Compound	Case	Theory	Remark	In 3d XPS binding energy shift vs. the mean over In atoms in the defect-free film [eV]
non-crystalline InGaZnO4 formed by cooling at 3 kelvin per picosecond	In atom (with a share of the trapped electrons; neighbours O at 2.07, 2.15, 2.25 and 2.35 Å; nearest metal In at 2.80 Å; 2.66 Å from the defect) at interstitial H (charge -1; as a hydroxyl; nearest metals Ga at 2.4 Å, Ga at 2.5 Å, Zn at 2.5 Å, Ga at 2.6 Å and In at 2.7 Å)	LAK ΔSCF on r2SCAN geometries	not checked against measurements; a learned potential made the glass; metals trap two of the electrons, and in HSE06 such forms are almost never as stable as charge +1; includes a lasting rearrangement of the glass; without the cell's charged background, about 0.2 eV higher per unit of positive charge	-0.34